DFT results

Crystal  Space group  System  Method  Electron band mass [m_0]
RbClF  I4/mmm  -  MS-PBEl  1.86
Rb2GeClI2Br  Immm  -  r2SCAN  0.19
Zn₃SSeTe  Imm2, no. 44  -  HSE06  0.15
PbO  P63mc  sheet, 1 layer  TASK  0.59
Cs<sub>4</sub>BaSrCd<sub>2</sub>As<sub>4</sub>  I-42m  -  HSE06  0.16
SrB2C2  I4/mcm  -  r2SCAN  0.89
HfTeSe<sub>4</sub>  P2/m  -  LAK  0.20
Ag<sub>4</sub>SiGeS<sub>6</sub>  P2<sub>1</sub>  -  PBEsol  0.21
AgBSe<sub>2</sub>  P-1  sheet, 2 monolayers  HSE06+D3  0.46
RbNaTlBi  R3m  -  r2SCAN  0.30
K<sub>2</sub>HgSeTe  P2<sub>1</sub>/m  -  PBEsol  0.17
BaSrScBiO<sub>6</sub>  R3  -  r2SCAN  0.59
InSiS<sub>3</sub>  C2/m  -  r2SCAN+rVV10  0.45
LuTlPo2  R-3m  -  EV93  0.43
TeSeO4  Ima2  -  r2SCAN  0.51
LiCu2TaSe4  P-42m  -  r2SCAN  0.97